Simulation summary

compound, space group, case, functional, remark, phonon-scattering resonance frequency f_res [THz]
4H-CSi, -, "Ir incorporated on the Si sublattice (Ir_Si), 4H, Si(h) site, q = +1", r2SCAN + T-matrix, not checked against measurements; the defect's scattering is probably a little low; a weak resonance can come from the cell's size, 3.5
C, Fd-3m, "Na on C's site, neutral, 3 unpaired electrons", PBEsol (partly with r2SCAN force constants) + T-matrix, "not checked against measurements; leaves out scattering by the defect's spin or reorientation; from a small supercell, whose images affect the defect strongly; rough, as a distortion around the defect is nearly unstable", 3.4